Within r2SCAN, ordered Sn₀.₅Si₀.₅O₂ (I4̄) (remark: without LO-TO splitting) is found to have a highest phonon wavenumber at q = 0 (without LO–TO splitting) of 970 cm^-1.
CaHfSi2O7 (C2) was studied in SevenNet-0+D3(BJ) (machine-learned potential) (remark: without LO-TO splitting), where its highest phonon wavenumber at q = 0 (without LO–TO splitting) equals 991 cm^-1.
Within HSE06, Ba₂Te₂SeS (P1) (-2.4% equibiaxial strain in (001)) (remark: without LO-TO splitting) is found to have a highest phonon wavenumber at q = 0 (without LO–TO splitting) of 307 cm^-1.
Si₃C (C2/m) was studied in PET-MAD-S 1.6 (machine-learned potential) (remark: without LO-TO splitting), where its highest phonon wavenumber at q = 0 (without LO–TO splitting) equals 699 cm^-1.
Within EAM (force field), FePdPt₂ intermetallic (P4/mmm) (uniaxially strained by +1.5% along [110], zero transverse strain) (remark: without LO-TO splitting) is found to have a highest phonon wavenumber at q = 0 (without LO–TO splitting) of 218 cm^-1.
Pt2ZrTiS4Se4 (C2/m) (on the lattice of Hf2ZrTiS4Se4) was studied in rVV10 (remark: without LO-TO splitting), where its highest phonon wavenumber at q = 0 (without LO–TO splitting) equals 285 cm^-1.
Within r2SCAN, NaTlTeSe₄ (Cm) (remark: without LO-TO splitting) is found to have a highest phonon wavenumber at q = 0 (without LO–TO splitting) of 253 cm^-1.
Within HSE06, vanadium copper carbide (V₂Cu₂C) (R3̄m) (remark: without LO-TO splitting) is found to have a highest phonon wavenumber at q = 0 (without LO–TO splitting) of 733 cm^-1.
Hg₂Zn₂Se₃Te (R3m) was studied in PET-OMAD-S (machine-learned potential) (remark: without LO-TO splitting), where its highest phonon wavenumber at q = 0 (without LO–TO splitting) equals 219 cm^-1.
Within SevenNet-l3i5 (machine-learned potential), Rh₂Co₃Ni intermetallic (C2/m) (+1% uniaxial deformation along [001]) (remark: without LO-TO splitting) is found to have a highest phonon wavenumber at q = 0 (without LO–TO splitting) of 313 cm^-1.
Cu3Ag3Al2 (P-62m) was studied in EAM (force field) (remark: without LO-TO splitting), where its highest phonon wavenumber at q = 0 (without LO–TO splitting) equals 274 cm^-1.
Within r2SCAN, tantalum niobium nitride (TaNb₂N₃) (Imm2) (remark: without LO-TO splitting) is found to have a highest phonon wavenumber at q = 0 (without LO–TO splitting) of 594 cm^-1.